At the r2SCAN+rVV10 level, a C atom (in C7H12HfNO2; bonded to 3 H and N; one of 2 alike) of the adsorbed product of the step O-Hf(C5H5)(NMe2)2* + H2O2 → O-Hf(C5H5)(NMe2)(OOH)* + HNMe2 (earlier: HfCp(NMe2)3 binds at O-H and loses NMe2 as HNMe2) on α-cristobalite SiO$_2$(101) with 4.9 Q³ silanols/nm² (coverage 0.61 × 10¹⁴ cm⁻²) (remark: the product may have lower forms) shows a d$_{min}$(C–H) of 1.09 Å, a longest C–H bond length of 1.10 Å, a C-N bond distance of 1.46 Å and a z coordinate relative to the highest non-hydrogen atom of the slab without adsorbate of 3.3 Å.
At the r2SCAN+rVV10 level, a C atom (bonded to 3 H and Al, and to Si of the surface) of intact adsorbed AlHMe2 on bare Si(100), with buckled dimers (p(2×2)) (coverage 0.85 per nm²) (remark: at best metastable, as a reacted form is lower) shows a d$_{min}$(C–H) of 1.10 Å, a longest C–H bond length of 1.11 Å, a C-Al bond distance of 2.18 Å, a length of the C-Si bond to the substrate of 2.03 Å and a z coordinate relative to the highest non-hydrogen atom of the slab without adsorbate of 1.5 Å.
According to r2SCAN+rVV10, a C atom (bonded to 3 H and C; one of 3 alike) of intact adsorbed tBuNH2 on clean (110)-oriented RuAl surface (coverage 1.00 × 10¹⁴ cm⁻²) has a d$_{min}$(C–H) of 1.09 Å, a longest C–H bond length of 1.11 Å, a C–C bond length of 1.52 Å and a z coordinate relative to the highest non-hydrogen atom of the slab without adsorbate of 3.1 Å.
At the r2SCAN+rVV10 level, a C atom (bonded to 3 H and C; C-C 1.52 Å) of intact adsorbed ZnEt2 on bare Mo(110) surface (coverage 0.89 × 10¹⁴ cm⁻²) (remark: at best metastable, as a reacted form is lower) shows a d$_{min}$(C–H) of 1.09 Å, a longest C–H bond length of 1.12 Å and a z coordinate relative to the highest non-hydrogen atom of the slab without adsorbate of 2.8 Å.
According to r2SCAN+rVV10, a C atom (in C8H8O2Ru; bonded to 2 H and 2 C; one of 2 alike) of reacted tricarbonyl(1,3-cyclohexadiene)ruthenium (split into C8H8O2Ru (on Ru) and CO (on Ru)) on bare Ru(0001) surface (coverage 0.99 × 10¹⁴ cm⁻²) (remark: other products may be lower) has a d$_{min}$(C–H) of 1.09 Å, a longest C–H bond length of 1.10 Å, a d$_{min}$(C–C) of 1.51 Å, a longest C–C bond length of 1.54 Å and a z coordinate relative to the highest non-hydrogen atom of the slab without adsorbate of 4.3 Å.
At the r2SCAN+rVV10 level, a C atom (bonded to 3 H and N; one of 6 alike) of intact adsorbed In(NMe2)3 on bare amorphous InGaZnO$_4$ substrate (coverage 0.86 × 10¹⁴ cm⁻²) (remark: one small patch, and a learned potential made the glass) shows a d$_{min}$(C–H) of 1.09 Å, a longest C–H bond length of 1.10 Å, a C-N bond distance of 1.47 Å and a z coordinate relative to the highest non-hydrogen atom of the slab without adsorbate of 0.9 Å.
At the r2SCAN+rVV10 level, a C atom (in C2H6Al; bonded to 3 H and Al; one of 2 alike) of the adsorbed product of the step O-H* + AlMe3 → O-AlMe2* + CH4 on surface-hydroxylated (0001) α-Al$_2$O$_3$ (areal density of bridging OH = 15.3 nm⁻²) (coverage 0.73 × 10¹⁴ cm⁻²) (remark: the product may have lower forms) shows a d$_{min}$(C–H) of 1.09 Å, a longest C–H bond length of 1.10 Å, a C-Al bond distance of 1.98 Å and a z coordinate relative to the highest non-hydrogen atom of the slab without adsorbate of 2.7 Å.
At the r2SCAN+rVV10 level, a C atom (bonded to 3 H and N; one of 6 alike) of intact adsorbed ZrCp(NMe2)3 on hydroxylated monoclinic HfO2(-111), with 2.3 terminal OH and 2.3 bridging OH per nm² (coverage 0.76 per nm²) shows a d$_{min}$(C–H) of 1.09 Å, a longest C–H bond length of 1.10 Å, a C-N bond distance of 1.45 Å and a z coordinate relative to the highest non-hydrogen atom of the slab without adsorbate of 2.7 Å.
At the r2SCAN+rVV10 level, a C atom (bonded to 3 H and N; one of 2 alike) of intact adsorbed Me2NNH2 on bare Cu(111) surface (coverage 1.14 × 10¹⁴ cm⁻²) shows a d$_{min}$(C–H) of 1.09 Å, a longest C–H bond length of 1.10 Å, a C-N bond distance of 1.47 Å and a z coordinate relative to the highest non-hydrogen atom of the slab without adsorbate of 3.1 Å.
According to r2SCAN+rVV10, a C atom (bonded to 3 H and O; one of 4 alike) of intact adsorbed Ti(OMe)4 on bare NiAl(110) (coverage 1.08 per nm²) has a d$_{min}$(C–H) of 1.09 Å, a longest C–H bond length of 1.10 Å, a C-O bond distance of 1.42 Å and a z coordinate relative to the highest non-hydrogen atom of the slab without adsorbate of 3.1 Å.
According to r2SCAN+rVV10, a C atom (bonded to 3 H and Al, and to Ir of the surface) of intact adsorbed AlMe2Cl on bare Ir(111) surface (coverage 0.98 × 10¹⁴ cm⁻²) (remark: partly dissociated, with a bond stretched by over 18%) has a d$_{min}$(C–H) of 1.09 Å, a longest C–H bond length of 1.11 Å, a C-Al bond distance of 2.30 Å, a length of the C-Ir bond to the substrate of 2.17 Å and a z coordinate relative to the highest non-hydrogen atom of the slab without adsorbate of 2.3 Å.
According to r2SCAN+rVV10, a C atom (in C8H22MoN4; bonded to 2 H and N, and to W of the surface) of reacted Mo(NMe2)4 (split into C8H22MoN4 (on W) and 2 × H (on W)) on bare W(110) surface (coverage 0.88 × 10¹⁴ cm⁻²) (remark: other products may be lower) has a d$_{min}$(C–H) of 1.08 Å, a longest C–H bond length of 1.10 Å, a C-N bond distance of 1.46 Å, a length of the C-W bond to the substrate of 2.26 Å and a z coordinate relative to the highest non-hydrogen atom of the slab without adsorbate of 2.2 Å.
At the r2SCAN+rVV10 level, a C atom (bonded to 3 H and C; C-C 1.50 Å) of intact adsorbed acetylacetone (enol) on bare Rh(111) surface (coverage 1.01 × 10¹⁴ cm⁻²) shows a d$_{min}$(C–H) of 1.09 Å, a longest C–H bond length of 1.10 Å and a z coordinate relative to the highest non-hydrogen atom of the slab without adsorbate of 2.8 Å.
At the r2SCAN+rVV10 level, a C atom (in C6H19N2Si, which has no bond to the surface; bonded to 3 H and N; C-N 1.46 Å) of reacted SiMe2(NMe2)2 (turned into C6H19N2Si (with H from the slab, with no bond to the surface)) on TiN(111), with a full layer of O in the places of the next N, and H on one O in three (coverage 1.08 per nm²) (remark: an idealized termination; other products may be lower) shows a d$_{min}$(C–H) of 1.09 Å, a longest C–H bond length of 1.10 Å and a z coordinate relative to the highest non-hydrogen atom of the slab without adsorbate of 2.7 Å.
According to r2SCAN+rVV10, a C atom (bonded to 3 H and Al; one of 3 alike) of intact adsorbed AlMe3 on β-Si$_3$N$_4$(0001) termination carrying 6.0 NH$_2$ + 6.0 NH per nm² (coverage 0.67 × 10¹⁴ cm⁻²) has a d$_{min}$(C–H) of 1.09 Å, a longest C–H bond length of 1.10 Å, a C-Al bond distance of 1.98 Å and a z coordinate relative to the highest non-hydrogen atom of the slab without adsorbate of 2.4 Å.
At the r2SCAN+rVV10 level, a C atom (in C12H33HfN4; bonded to 2 H, N and C; one of 4 alike) of reacted Hf(NEtMe)4 (turned into C12H33HfN4 (with H from the slab, on O and Zr)) on hydroxylated monoclinic ZrO2(-111), with 4.5 bridging OH per nm² (coverage 0.75 per nm²) (remark: other products may be lower) shows a d$_{min}$(C–H) of 1.09 Å, a longest C–H bond length of 1.10 Å, a C-N bond distance of 1.46 Å, a C–C bond length of 1.53 Å and a z coordinate relative to the highest non-hydrogen atom of the slab without adsorbate of 3.9 Å.